DFT results

When Rb2CdF4 (I4/mmm, tetragonal) is calculated with DFT (r2SCAN), the calculated least direct gap is 5.65 eV.